- Cl on O's site in amorphous InGaZnO4, mean over sites: HISS (remark: a learned potential made the glass; not checked against measurements; a lower hop is often missed; one hop doesn't show how mobile it is) lowest single-hop barrier (charge +1, Cl moves to another place) 1.98 eV
- substitutional F on the O site in amorphous Ga-Zn-O (Ga:Zn = 5:1), mean over 3 sites with 3 Ga around the defect's anion: HSE06 (remark: a learned potential made the glass; not checked against measurements; a lower hop is often missed; one hop doesn't show how mobile it is) lowest single-hop barrier (charge +1, F moves to another place) 1.33 eV